Simulation summary

r2SCAN meta-GGA run on tetragonal Li2SrTiS4 (lithium strontium titanium sulfide) in I-42m finished: B0 = 43 GPa
r2SCAN meta-GGA run on cubic CsBa2Pd2Si15 (cesium barium palladium silicide) in F-43m finished: B0 = 76 GPa
r2SCAN meta-GGA run on cubic Ac4Ge3 (actinium germanide) in I-43d finished: B0 = 44 GPa
r2SCAN+rVV10 run on orthorhombic MgGe2B12 in Pnma finished: B0 = 167 GPa
r2SCAN meta-GGA run on Sc21Zr6N26 in R-3m finished: B0 = 217 GPa
r2SCAN meta-GGA run on trigonal Bi2CdSnS5 (bismuth cadmium tin sulfide) in P3m1 finished: B0 = 29 GPa
r2SCAN meta-GGA run on V2Mo in P-3m1, no spin finished: B0 = 219 GPa
GGA-PBEsol run on hexagonal Os2B (osmium boride) in P6_3/mmc finished: B0 = 387 GPa
GGA-PBEsol run on tetragonal La-Zn-Ga compound La2Zn3Ga5 in P-4m2 finished: B0 = 82 GPa
r2SCAN meta-GGA run on trigonal Hf4V3C3Cl7F in P3m1 finished: B0 = 35 GPa
r2SCAN meta-GGA run on tetragonal La2YGa2Al3O12 in I4_1/acd finished: B0 = 172 GPa
r2SCAN+rVV10 run on orthorhombic Y6Bi5Te7 (yttrium bismuth telluride) in C222 finished: B0 = 64 GPa